Calculated properties

Formula & Space group & Case & Method & Remark & Result \\
\hline
Sr₄BiAt₅ & C2/m, No. 12 & - & r2SCAN+rVV10 & - & electrons per atom (filled shells, Bi 6s) 1.8; band centre from the valence band top (filled shells, Bi 6s) -9.41 eV; electrons per atom (filled shells, Bi 6p) 5.0; band centre from the valence band top (filled shells, Bi 6p) -0.73 eV; electrons per atom (filled shells, At 6p) 5.7; band centre from the valence band top (filled shells, At 6p) -2.88 eV \\
Zr₂SiSb₃ & P4̄m2, No. 115 & 121Sb Mössbauer spectrum & DFT-r2SCAN & - & mean isomer shift against InSb 0.63 mm/s \\
HoGa₂ & P6/mmm, No. 191 & - & DFT-r2SCAN & metallic, and in good metals electrons carry most of the heat & electronic thermal conductivity by Wiedemann Franz at 300 K 24 W/(m K); bulk over shear modulus 1.34; longitudinal sound speed 4.52 km/s; transverse sound speed 2.76 km/s; mean sound speed 3.05 km/s; Debye temperature 333 K; minimum lattice thermal conductivity 0.75 W/(m K) \\
PbSnBr₄ & P2/m, No. 10 & - & r2SCAN+SOC & - & valence spin splitting 0.00 meV; valence spin splitting coefficient α 0.00 eV Å; conduction spin splitting 0.00 meV; conduction spin splitting coefficient α 0.00 eV Å \\
Rb₂KMg₂F₇ & I4/mmm, No. 139 & - & DFT-r2SCAN & - & energy above hull 1 meV/atom; cohesive energy 4.45 eV/atom; density 3.70 g/cm³ \\
Ca8Pd2In & C2/m & - & DFT-r2SCAN & - & states at the Fermi level per eV per atom of its element (Ca 3d) 0.45; states at the Fermi level per eV per atom of its element (Pd 4d) 0.056; states at the Fermi level per eV per atom of its element (In 5s) 0.017; states at the Fermi level per eV per atom of its element (In 5p) 0.95 \\
K₂SmHoTe₄ & P2/m, No. 10 & - & r2SCAN+rVV10 & - & hole mass (along a) 0.37 m_e; hole mass (along b) 0.37 m_e; hole mass (normal to the ab plane) 2.2 m_e \\
Rb2NpI2Cl4 & I4/mmm & - & r2SCAN+U & - & quadrupole coupling size (I) 205 MHz; highest NQR line (I) 61.4 MHz; field gradient Vzz (Cl) 2.88 ×10²¹ V/m²; field gradient's asymmetry (Cl) 0.28; quadrupole coupling size (Cl) 5.69 MHz; highest NQR line (Cl) 2.88 MHz \\
Na₂TlReCl₈ & P2/m, No. 10 & - & r2SCAN+rVV10 & - & nearest neighbours (Re–Cl) 2.35 Å; nearest neighbours (Tl–Cl) 2.66 Å; nearest neighbours (Na–Cl) 2.69 Å \\
YPt₂Sn & Cmcm, No. 63 & - & DFT-r2SCAN & - & nearest neighbours (Pt–Sn) 2.75 Å; nearest neighbours (Y–Pt) 3.00 Å \\
CrTiO3 & P1 & - & r2SCAN+U & - & distance to the next valence band of its spin 0.02 eV \\
Cs₂Ge₄O₉ & P6₃/m, No. 176 & - & DFT-HSE06 & - & calculated band gap 4.67 eV \\
Th₄GeAsS₂ & P2/m, No. 10 & - & r2SCAN+rVV10 & - & interband ε2 (3 eV) 6.5; interband ε2 (5 eV) 7.6 \\
CaYRh2 & P4/mmm & - & DFT-r2SCAN & - & shear modulus 36.6 GPa; Young's modulus 96.6 GPa; Poisson ratio 0.32; density 7.00 g/cm³; hydrostatic bulk modulus 89.1 GPa; universal anisotropy index 0.03 \\
NaCaZnScSi₄O₁₂ & C2, No. 5 & - & DFT-r2SCAN & - & distance to the next valence band 0.22 eV \\
WOI₃ & P4₂/mnm, No. 136 & - & r2SCAN+U+rVV10 shifted to the HSE06 gap & - & refractive index at long wavelengths 3.00; electronic permittivity 9.01; refractive index at 589 nm 2.97; birefringence at long wavelengths 0.327; birefringence at 589 nm 0.510; onset of direct absorption at 1 per μm 1.12 eV \\